compound & case & method & remark & result \\
\hline
a-Ga-Zn-O (cation ratio Ga:Zn = 1:1) & O atom (neighbours Ga at 1.99 Å (which has 5 O), Zn at 2.00 Å (6 O), Zn at 2.04 Å (4 O), Ga at 2.05 Å (5 O)), non-defective cell, melt-quench realization 4, spectrum broadened by 1 eV, photon energies calibrated using the experimental ZnO peak & LAK with a full core hole on r²SCAN geometries & such values missed their lab check; a learned potential made the glass & O K-edge XANES onset energy at σ = 0.25 Mb 532.07 eV; O K-edge XAS centroid (528–548 eV) 538.93 eV; O K-edge NEXAFS peak position (1st of 2) 533.7 eV; O K-edge XAS peak position (peak 2 of 2) 539.8 eV \\
amorphous In-Ga-Zn oxide (In:Ga:Zn = 1:2:1) & O atom (neighbours Ga at 1.81 Å (which has 4 O), Zn at 2.01 Å (4 O), Zn at 2.06 Å (5 O), In at 2.24 Å (7 O)), defect-free, quenched sample 5, 1 eV broadening, energy scale calibrated to ZnO's measured peak & r²SCAN with half a core hole & such values missed their lab check; a learned potential made the glass & O K-edge XANES onset energy at σ = 0.25 Mb 532.21 eV; O K-edge XAS centroid (528–548 eV) 539.24 eV; O K-edge NEXAFS peak position (1st of 4) 533.3 eV; O K-edge XAS peak position (peak 2 of 4) 536.4 eV; photon energy at the 3rd of 4 O K-edge absorption maxima 537.9 eV; position of the 4th of 4 absorption peaks at the O K edge 540.1 eV \\
amorphous In-Ga-Zn-O (In:Ga:Zn = 1:3:2) & O atom (neighbours Ga at 1.87 Å (which has 4 O), Ga at 1.88 Å (4 O), In at 2.16 Å (5 O); 2.72 Å from the defect) at an O vacancy (charge +2; the missing O was bonded to 2 In and 1 Ga; nearest metals In at 2.2 Å, Ga at 2.8 Å, In at 3.0 Å, Zn at 3.2 Å and Ga at 3.3 Å), smeared by 1 eV, energy axis anchored to the peak position measured for ZnO & r²SCAN with a full core hole & such values missed their lab check; a learned potential made the glass & O K-edge XANES onset energy at σ = 0.25 Mb 532.08 eV; O K-edge XAS centroid (528–548 eV) 538.27 eV; O K-edge NEXAFS peak position (1st of 3) 535.3 eV; O K-edge XAS peak position (peak 2 of 3) 538.0 eV; photon energy at the 3rd of 3 O K-edge absorption maxima 540.3 eV \\
a-Ga-Zn-O (cation ratio Ga:Zn = 1:2) & O atom (neighbours Zn at 1.95 Å (which has 3 O), Zn at 1.96 Å (4 O), Zn at 1.98 Å (5 O), Zn at 1.99 Å (4 O); 2.65 Å from the defect) at an O vacancy (charge 0; the missing O was bonded to 1 Ga and 3 Zn; nearest metals Zn at 1.4 Å, Ga at 1.7 Å, Zn at 1.9 Å, Zn at 2.4 Å and Zn at 3.4 Å), smeared by 1 eV, energy axis anchored to the peak position measured for ZnO & r²SCAN with half a core hole & such values missed their lab check; a learned potential made the glass & O K-edge XANES onset energy at σ = 0.25 Mb 531.80 eV; O K-edge XAS centroid (528–548 eV) 539.06 eV; O K-edge NEXAFS peak position (1st of 3) 534.3 eV; O K-edge XAS peak position (peak 2 of 3) 537.9 eV; photon energy at the 3rd of 3 O K-edge absorption maxima 543.5 eV \\
underdense amorphous InGaZnO4 of density 5.24 g/cm³ & O atom (neighbours Ga at 1.82 Å (which has 4 O), Zn at 1.94 Å (4 O), Zn at 1.96 Å (4 O)), non-defective cell, melt-quench realization 7, spectrum broadened by 1 eV, photon energies calibrated using the experimental ZnO peak & r²SCAN with a full core hole & such values missed their lab check; a learned potential made the glass & O K-edge XANES onset energy at σ = 0.25 Mb 532.20 eV; O K-edge XAS centroid (528–548 eV) 538.51 eV; O K-edge NEXAFS peak position (1st of 3) 534.2 eV; O K-edge XAS peak position (peak 2 of 3) 538.1 eV; photon energy at the 3rd of 3 O K-edge absorption maxima 545.7 eV \\
a-In-Ga-O (cation ratio In:Ga = 1:2) & O atom (of a hydroxyl; neighbours Ga at 1.97 Å (which has 4 O), In at 2.21 Å (6 O), In at 2.42 Å (6 O); H at 0.995 Å; 1.0 Å from the defect) at interstitial H (charge +1; as a hydroxyl; nearest metals Ga at 2.3 Å, In at 2.6 Å, In at 2.6 Å, Ga at 2.7 Å and Ga at 2.7 Å), smeared by 1 eV, energy axis anchored to the peak position measured for ZnO & r²SCAN with half a core hole & such values missed their lab check; a learned potential made the glass & O K-edge XANES onset energy at σ = 0.25 Mb 533.77 eV; O K-edge XAS centroid (528–548 eV) 540.19 eV; O K-edge NEXAFS peak position (1st of 2) 535.9 eV; O K-edge XAS peak position (peak 2 of 2) 540.5 eV \\
a-In-Zn-O (cation ratio In:Zn = 1:2) & O atom (neighbours Zn at 1.94 Å (which has 4 O), Zn at 1.97 Å (4 O), Zn at 2.00 Å (4 O), In at 2.19 Å (4 O); 3.15 Å from the defect) at an O vacancy (charge 0; the missing O was bonded to 1 In and 3 Zn; nearest metals Zn at 1.6 Å, In at 1.6 Å, Zn at 2.2 Å, Zn at 2.8 Å and In at 3.3 Å), smeared by 1 eV, energy axis anchored to the peak position measured for ZnO & LAK with a full core hole on r²SCAN geometries & such values missed their lab check; a learned potential made the glass; it may ionize in a larger cell & O K-edge XANES onset energy at σ = 0.25 Mb 531.80 eV; O K-edge XAS centroid (528–548 eV) 538.49 eV; O K-edge NEXAFS peak position (1st of 3) 534.3 eV; O K-edge XAS peak position (peak 2 of 3) 537.1 eV; photon energy at the 3rd of 3 O K-edge absorption maxima 538.6 eV \\
a-In-Zn-O (cation ratio In:Zn = 5:1) & O atom (neighbours In at 2.12 Å (which has 5 O), In at 2.19 Å (4 O), In at 2.33 Å (5 O), Zn at 2.37 Å (4 O); 2.43 Å from the defect) at an O vacancy (charge +2; the missing O was bonded to 3 In; nearest metals In at 2.3 Å, In at 2.5 Å, In at 2.8 Å, In at 3.2 Å and In at 3.2 Å), smeared by 1 eV, energy axis anchored to the peak position measured for ZnO & LAK with a full core hole on r²SCAN geometries & such values missed their lab check; a learned potential made the glass & O K-edge XANES onset energy at σ = 0.25 Mb 531.20 eV; O K-edge XAS centroid (528–548 eV) 537.71 eV; O K-edge NEXAFS peak position (1st of 3) 532.3 eV; O K-edge XAS peak position (peak 2 of 3) 541.4 eV; photon energy at the 3rd of 3 O K-edge absorption maxima 543.9 eV \\